Simulation summary

Calculations on a two-dimensional (2D) nanosheet of Sn2N2ClBr with PBE (remark: doubtful) yield an ionization energy of 7.14 eV.
With PBEsol, we obtain for a two-dimensional (2D) nanosheet of tin(IV) sulfide (SnS2) (uniaxial Δa/a_0 = +0.8%, with a the shortest lattice vector) an ionization energy of 6.76 eV.
Calculations on a sheet of Zr3Cl4F2 with PBEsol yield an ionization energy of 4.04 eV.
Calculations on a two-dimensional (2D) nanosheet of ordered W0.5Mo0.5Te2 (biaxial in-plane strain ε = +1.6%) with HSE06 yield an ionization energy of 5.18 eV.
With PBE+D4, we obtain for a two-dimensional (2D) nanosheet of antimony(III) telluride (Sb2Te3) (biaxial in-plane strain ε = +1%) an ionization energy of 4.97 eV.
Calculations on a two-dimensional (2D) nanosheet of GeBi2Te4 (biaxial in-plane strain ε = +3%) with r2SCAN (remark: doubtful) yield an ionization energy of 4.91 eV.
With PBE, we obtain for a sheet of In5GaTe2Se4 (remark: doubtful) an ionization energy of 5.50 eV.
With PBE, we obtain for a sheet of MoTe2 an ionization energy of 4.80 eV.